{"compound": "NbCoRuIr", "space_group": "Pmmm", "method": "r2SCAN meta-GGA", "shear modulus [GPa]": 135, "Young's modulus [GPa]": 344, "Poisson ratio": 0.28, "density [g/cm³]": 13.3, "hydrostatic bulk modulus [GPa]": 256, "universal anisotropy index": 0.87}
{"compound": "Sc2V3O8", "space_group": "P-1", "method": "r2SCAN+U", "bulk modulus [GPa]": 188}
{"compound": "Mg3Cu4Zn2", "space_group": "C2/m", "method": "r2SCAN meta-GGA", "states at the Fermi level per eV per atom of its element (Cu 3d)": 0.085, "states at the Fermi level per eV per atom of its element (Zn 3d)": 0.007}
{"compound": "MgCrRh14", "space_group": "P4/mmm", "method": "r2SCAN meta-GGA", "volume [Å³/atom]": 13.8}